First-principles data

Within rev-vdW-DF2, the decomposition of CHCHCHCC* to CHCHCH* + C2* on the Si-terminated (10-11) facet of hexagonal-phase MoSi2 (remark: not checked against measurements) is found to have a reaction energy for separately adsorbed reactants and products of 0.53 eV.
the fcc Cu(001)/Ir(001) bimetal junction with fcc Ir (listed from the bottom up, matched at 10:9 surface cells, strained by up to 1%, each crystal's close-packed rows turned from the last one's by 18°) was studied in PBEsol (remark: the same calculation in r2SCAN missed its lab check; an idealized interface), where its work of adhesion between lower Cu and upper Ir equals 3.90 J/m2.
Within rev-vdW-DF2, an adlayer of NH2 on Sc/Si-terminated ScSi(010) (axes c < a < b) (1.16 nm² cell) (remark: the surface itself rearranges) is found to have a WF at 8.6 per nm² of 2.85 eV, a Bader net charge per adsorbed species (mean) at 8.6/nm² of -0.68 e, a WF at 10.3 per nm² of 2.74 eV and a Bader net charge per adsorbed species (mean) at 10.3/nm² of -0.66 e.
Within ωB97X-D3(BJ), the product-side complex on the gas-phase ligand-exchange pathway from CrO2Cl2 + Al(CH3)3 to CrO2(CH3)Cl + Al(CH3)2Cl (singlet) is found to have an Al–Cl distance (bond formed in the reaction) of 2.17 Å and a bond order (Mayer) of the Al–Cl bond formed on going from reactants to products of 0.95.